## Fm-3m HfB12(110) on Cmc21 Si2N2O(110)
r2SCAN+rVV10 results
remark: this method failed a lab check: work of separation
work of separation: 2.88 J/m²

## cubic Li(110) on top of hexagonal TaGe2(0001), fit 3
r2SCAN+rVV10 results
work of separation: 2.01 J/m²
shortest distance across: 2.52 Å
contact potential: -1.20 eV

## P42/mnm MgF2(100) on Fm-3m LaP(100)
r2SCAN+rVV10 results
work of separation: 0.451 J/m²
shortest distance across: 2.56 Å
interface dipole: 0.324 eV

## monoclinic Ni3Sn4(100) on top of tetragonal Co2B(101)
r2SCAN+rVV10 results
work of separation: 3.63 J/m²
shortest distance across: 1.89 Å
contact potential: -0.178 eV